Computed values

alpha-cristobalite SiO2 (101) surface carrying 4.9 × 10¹⁴ single silanols/cm², band of the Si-Cl stretch of Cl bonded to Si (one mode per cell) at the reacting site after the step O-H* + SiMe3Cl → O-SiMe2Cl* + CH4, 1.6 nm² cell by rev-vdW-DF2 (remark: not checked against measurements; the product may have lower forms; less sure, as it couples to atoms that were held) -> infrared intensity (per cell, field normal to the surface) 0.1 km/mol
hydroxylated monoclinic ZrO2(-111), with 4.5 bridging OH per nm², surface O atom (bonded to H and Zr; accepting an H bond from N; 0.4 Å above the adsorbate-free surface's top heavy atom) beside intact adsorbed benzotriazole, coverage 0.75 per nm² by PBEsol ΔSCF on r²SCAN+rVV10 geometries (remark: its lab check passed, but had no case like this; at best metastable, as a reacted form is lower; a bond of the surface opens) -> core-level O 1s binding energy (from the vacuum level of the adsorbate-free surface, calibrated to one measured line) 536.05 eV, core-level O 1s binding-energy shift (relative to the substrate's own line) 1.22 eV
otherwise H-covered (000-1) surface of 4H-SiC, reaction BH3(g) → BH2* + H* (dissociative adsorption) at two neighbouring top atoms (bare C and bare C), 0.98 nm² cell by RPBE//r²SCAN+rVV10 (remark: not checked against measurements; its electronic state is in doubt) -> adsorption energy before reaction (negative if bound) -1.09 eV
an adatom of F on free-standing monolayer GeSe (puckered) by rev-vdW-DF2 -> most stable charge with Fermi level in mid gap -1 e
O vacancy near the interface of HfO2 on SiO2 on Si(110), 2.0 Å into the amorphous SiO2 from interface 3, the second interface of SiO2 with HfO2, total charge +1, reaction: H in the O vacancy → the vacancy + H on a nearby anion by HSE (remark: one path at one site in one model; not checked against measurements) -> forward barrier 2.64 eV
Hf(CH3)* → Hf(CH2)* + H* on Hf/N-terminated HfN(100) by optB88-vdW//rev-vdW-DF2 (remark: this method puts whole depositions too far uphill) -> reaction energy (each species adsorbed separately) -0.23 eV
a single Ir adatom at a B step (with a triangular microfacet), with Ni in every second site of its edge, of Ir(111) by GGA-PBEsol (remark: the same calculation in r2SCAN+rVV10 missed its lab check on barriers; the adatom is metastable, as it's lower once it enters or rearranges the surface; the added element's arrangement is assumed) -> barrier for descending the step by exchange, from its upper edge 0.554 eV, Ehrlich-Schwoebel barrier by exchange (descent saddle less terrace saddle) -0.151 eV
CH4(ads) on RuAl(110) with Al/Ru termination by optB88-vdW//rev-vdW-DF2 (remark: the same calculation in rev-vdW-DF2 missed its lab check on binding energies) -> harmonic free energy of adsorption at 10 Pa (200 °C) 0.63 eV, harmonic free energy of adsorption at 10 Pa (300 °C) 0.80 eV, harmonic free energy of adsorption at 10 Pa (400 °C) 0.96 eV
monoclinic hafnium dioxide, Y substitutional on Hf adjacent to a Sn substitutional on Hf, charge 0, spin 1/2, about C1 symmetry, nucleus: Hf with 7 O at 2.00 to 2.32 Å, 2.16 Å from the atom with the most spin by PBEsol on HSE06 geometries (remark: the isotropic part lacks core polarization) -> isotropic ¹⁷⁷Hf hyperfine coupling a -14.8 MHz, axial ¹⁷⁷Hf hyperfine coupling b (A∥ = a + 2b) 1.37 MHz
clean anatase TiO2(101), surface Ti atom (bonded to 5 O, and to Cl of the adsorbate; 0.7 Å below the adsorbate-free surface's top heavy atom; one of 2 alike) beside intact adsorbed AlCl3, coverage 0.86 per nm² by HSE06 ΔSCF on r²SCAN+rVV10 geometries (remark: its lab check passed, but had no case like this; its calibration, in a metal, may not carry over; less sure for a transition metal in a compound) -> core-level Ti 2p3/2 binding energy (from the vacuum level of the adsorbate-free surface, calibrated to one measured line) 463.61 eV
SiH2Cl2* → SiHCl2* + H* on the Si-terminated MnP-type RhSi(011) surface (b < a < c setting) with 12.6 Si nm⁻² preadsorbed, 1.58 nm² cell by rev-vdW-DF2 (remark: this method missed its lab check on clean surfaces' barriers; the search may have missed a lower arrangement of the layer; it binds differently on the clean surface) -> energy of the transition state less that on the clean surface, both relative to the gas 0.51 eV
rock salt AlN with Ca on 2.08% of the cation sites and O on 2.08% of the anion sites, stress-free, one quasi-random Al47CaN47O cell by r²SCAN+rVV10 -> effective coordination number of O 5.4, mean bond length of O 2.067 Å